Formula, Space group, Case, Method, Remark, Result
ordered Mg₀.₅Zn₀.₅O, R3̄m, "N replacing O (next to 3 Mg and 3 Zn), 1 in 16", DFT-HSE06, doubtful, total spin moment per cell 1 μ_B
AlAs, I4̄m2, "neutral As vacancy, under -1% of biaxial strain in the (001) plane, 32-atom cell", DFT-PBEsol, "doubtful: the moment doesn't fit the electron count, so bands are partly filled on this k-mesh", total spin moment per cell 0.884 μ_B; largest atomic spin magnetic moment 0.039 μ_B
Si₄C₂SnGe, Pm, "Bi replacing Ge, 1 in 4", AM05, "doubtful: the moment doesn't fit the electron count, so bands are partly filled on this k-mesh", total spin moment per cell 0.623 μ_B; largest atomic spin magnetic moment 0.083 μ_B
Ta₃VO₁₀, Amm2, "Mo replacing Ta (site 3 of 3), 1 in 9", DFT-PBE, -, total spin moment per cell 1 μ_B; largest atomic spin magnetic moment 0.924 μ_B
CdZnSSe, P3m1, "Bi replacing Se (next to 3 Cd and 1 Zn), 1 in 8", DFT-PBE, "doubtful: the moment doesn't fit the electron count, so bands are partly filled on this k-mesh", total spin moment per cell 0.669 μ_B; largest atomic spin magnetic moment 0.195 μ_B
sulvanite Cu₃NbS₄, P4̄3m, "Co replacing Cu, 1 in 12", DFT-PBEsol, -, total spin moment per cell 1.999 μ_B; largest atomic spin magnetic moment 1.535 μ_B
LaScAl₂O₆, Imm2, "neutral La vacancy, 40-atom cell", DFT-PBE, -, total spin moment per cell 2.982 μ_B; largest atomic spin magnetic moment 0.591 μ_B
HfZrGe₂O₈, C2, "neutral interstitial F, 24-atom cell", DFT-r2SCAN, -, total spin moment per cell 1 μ_B; largest atomic spin magnetic moment 0.262 μ_B
Ga₅AlAs₆, P3m1, "neutral Al-on-As antisite (site 5 of 6), 36-atom cell", DFT-PBEsol, "doubtful: the moment doesn't fit the electron count, so bands are partly filled on this k-mesh", total spin moment per cell 0.875 μ_B; largest atomic spin magnetic moment 0.073 μ_B
AgAuF₄, I4/mcm, "neutral F vacancy, 24-atom cell", vdW-DF-cx, -, total spin moment per cell 1 μ_B; largest atomic spin magnetic moment 0.487 μ_B
Co₃Sn₂S₂, R3̄m, "neutral S vacancy, 28-atom cell", DFT-PBE, -, total spin moment per cell 4 μ_B; largest atomic spin magnetic moment 0.775 μ_B
SrCaAu4O8, I-4, "Cl substituting for O (site 2 of 2), 6.25% Cl", SCAN, -, total spin moment per cell 1 μ_B; largest atomic spin magnetic moment 0.260 μ_B
GaN, -, "neutral native N interstitial, 36-atom cell", DFT-PBEsol, -, total spin moment per cell 1 μ_B; largest atomic spin magnetic moment 0.374 μ_B
CdNiTi₂O₆, R3, "Ag replacing Cd, 1 in 4", PW91, -, total spin moment per cell 9 μ_B; largest atomic spin magnetic moment 1.599 μ_B
InGa₂Al₃P₆, P31m, "neutral Al vacancy, 36-atom cell", WC, -, total spin moment per cell 1.074 μ_B; largest atomic spin magnetic moment 0.128 μ_B
BN, Cmc2₁, "neutral B vacancy, under -3% of biaxial strain in the (10-10) plane, 32-atom cell", DFT-PBEsol, -, total spin moment per cell 2.952 μ_B; largest atomic spin magnetic moment 0.433 μ_B
NiBrI, R3m, "Cl substituting for Br, 1 in 8", PBE+D3(BJ), -, total spin moment per cell 0.001 μ_B; largest atomic spin magnetic moment 1.271 μ_B
Ge₆Si, C2/m, "neutral Ge vacancy (site 5 of 6), 42-atom cell", DFT-PBE, doubtful, total spin moment per cell 0.379 μ_B; largest atomic spin magnetic moment 0.053 μ_B
Cr2S3, R-3, "neutral Cr vacancy (site 2 of 3), 30-atom cell", DFT-PBEsol, "doubtful: the moment doesn't fit the electron count, so bands are partly filled on this k-mesh", total spin moment per cell 1.684 μ_B; largest atomic spin magnetic moment 2.341 μ_B
MgO, -, "neutral interstitial H, 32-atom cell", revPBE+D3(BJ), -, total spin moment per cell 1 μ_B; largest atomic spin magnetic moment 0.682 μ_B
shandite Ni₃Pb₂S₂, -, "Sn replacing Pb (site 2 of 2), under -1.5% of biaxial strain in the (0001) plane, 1 in 8", DFT-PBE, "doubtful: the moment doesn't fit the electron count, so bands are partly filled on this k-mesh", total spin moment per cell 0.701 μ_B; largest atomic spin magnetic moment 0.053 μ_B
L21 FeCo₂Ge, -, "neutral Ge vacancy, 32-atom cell", SCAN, -, total spin moment per cell 44 μ_B; largest atomic spin magnetic moment 3.035 μ_B
ordered CaSe₀.₅Te₀.₅, R3m, "Br replacing Se, 25% Br", DFT-PBEsol, doubtful, total spin moment per cell 0.489 μ_B; largest atomic spin magnetic moment 0.016 μ_B
ordered In₀.₇₅Ga₀.₂₅P, P1, "neutral In vacancy (site 2 of 3), 32-atom cell", PBE+D3(BJ), "doubtful: the moment doesn't fit the electron count, so bands are partly filled on this k-mesh", total spin moment per cell 0.688 μ_B; largest atomic spin magnetic moment 0.077 μ_B
ordered Mg₀.₅Cd₀.₅Se, P6₃mc, "Br replacing Se (next to 1 Cd and 3 Mg), 25% Br", PBEsol+D3, doubtful, total spin moment per cell 0.333 μ_B; largest atomic spin magnetic moment 0.140 μ_B
ordered AlP₀.₇₅Sb₀.₂₅, R3m, "S replacing P (site 1 of 3), 1 in 12", DFT-r2SCAN, doubtful, total spin moment per cell 0.225 μ_B; largest atomic spin magnetic moment 0.007 μ_B
ordered inverse spinel Mg₂TiO₄, -, "F replacing O (next to 3 Mg and 1 Ti), 1 in 16", DFT (LDA), -, total spin moment per cell 0.999 μ_B; largest atomic spin magnetic moment 0.369 μ_B
CsInMoWO₈, P3m1, "neutral native Cs interstitial, 36-atom cell", DFT-PBEsol, -, total spin moment per cell 0.999 μ_B; largest atomic spin magnetic moment 0.300 μ_B
In4As3Sb, R3m, "Cd substituting for In (site 1 of 4), 25% Cd", DFT-PBE, "doubtful: a missing or small moment may come from starting with too little spin, or none", total spin moment per cell 0.000 μ_B; largest atomic spin magnetic moment 0.000 μ_B
reidite (ZrSiO4), I41/a, "Lu substituting for Zr, 1 in 4", DFT-PBE, -, total spin moment per cell 0.973 μ_B; largest atomic spin magnetic moment 0.074 μ_B
In₃GaSe₂S₂, P3m1, "Pb replacing In (site 1 of 3), 8.33% Pb", PBE+D3(BJ), "doubtful: the moment doesn't fit the electron count, so bands are partly filled on this k-mesh", total spin moment per cell 0.557 μ_B; largest atomic spin magnetic moment 0.088 μ_B
Mn₂V₂O₇, C2/m, "neutral O vacancy (3-fold site), 33-atom cell", r²SCAN+rVV10, -, total spin moment per cell 32 μ_B; largest atomic spin magnetic moment 3.873 μ_B